Simulation summary

According to DFT (r2SCAN), Al substituting for Fe (next to 8 Fe) in Fe6Co2PtNi in P4mm (8.33% Al) has a density of states N(E) averaged over approximately E_F ± 0.4 eV of 0.535 states/eV per atom, a spin polarization P close to the Fermi level of -48.86 %, a net spin magnetization integrated over the cell of 40.19 μ_B and a largest atomic spin magnetic moment of 3.107 μ_B.

According to hybrid DFT (HSE06), a neutral Co-on-Zr antisite (14-fold site) in Zr6CoSn2 in P-62m (27-atom cell, from the pure elements) (remark: doubtful: it includes the strain energy of another functional's geometry) has a ΔE_f of -0.04 eV.

According to DFT (PBEsol), Al4NAs3 in C2 has a lattice parameter along the a axis of 7.619 Å, a b-axis lattice constant of 10.64 Å and a lattice parameter c of 3.764 Å.

At the DFT (PBEsol) level, Sc3InN4 in Pmmn shows a heat of formation of -1.49 eV per atom.

At the r²SCAN+SOC level, the (101) surface of TiW2 in I4/mmm (11.9 Å film) shows a density of states N(E) averaged over approximately E_F ± 0.2 eV of 0.833 states/eV per atom.

At the r²SCAN+D3(BJ) level, the (100) surface of Zr2TiGeO8 in Cmmm (9.9 Å film) shows an ionization potential of 7.87 eV.

At the DFT (r2SCAN) level, V_{Hf}^{0} (site 1 of 2) in ordered HfTa0.5Nb1.5N3 in P3m1 (48 atoms per supercell) shows a density of states N(E) averaged over approximately E_F ± 0.4 eV of 0.261 states/eV per atom.

At the DFT (r2SCAN) level, a neutral Cr-on-Pt antisite in CrMn2Pt in P4/mmm (32-atom cell) (remark: doubtful: the cell may not be fully relaxed) shows a net spin magnetization integrated over the cell of 87.54 μ_B.

At the BEEF-vdW level, SrAu6Si in R-3m shows a density of states N(E) averaged over approximately E_F ± 0.2 eV of 0.335 states/eV per atom.

According to hybrid DFT (HSE06), V_{S}^{0} (site 1 of 4) in a sheet of Hf3PtS8 (36-atom cell, chemical potentials of the pure elements) has a ΔE_f of 1.91 eV.

According to DFT (r2SCAN), TiNb5Ge2 in Amm2 has a heat of formation of -0.30 eV per atom.

According to PBEsol+DMFT, Ti4AgGa3 in P4/mmm has a highest long-lived on-site d-electron moment in the paramagnetic (PM) phase of 0.329 μ_B, a maximum instantaneous local moment of a d shell of 1.690 μ_B and a ratio of the quasiparticle effective mass to the band mass of 1.316.